Task: estimate the DFT (PBEsol) result for ordered Hf₀.₅Ti₀.₅O₂ [I4̄m2, #119] (+2% strain applied along the [001] axis) (remark: without LO-TO splitting).
Answer: highest zone-center phonon 689 cm⁻¹

Q: What does DFT-LDA give for ordered Si₀.₅Ge₀.₅ [P3m1, #156] (under an applied pressure of 4 GPa)?
A: The electron effective mass is 0.33 electron masses.

Q: What does DFT (PBE) give for beta-NaFeO2-type ZnGeN₂ (-1.2% (010) biaxial strain)?
A: The hole mass (harmonic mean over directions) is 0.473 m_e, the energy relative to the unstrained cell is 3.598 meV/atom and the mean in-plane stress, positive in tension is -4.046 GPa.

Task: estimate the SevenNet-0 (machine-learned potential) result for HfGeSi2O8 [C2].
Answer: formation energy -2.65 eV per atom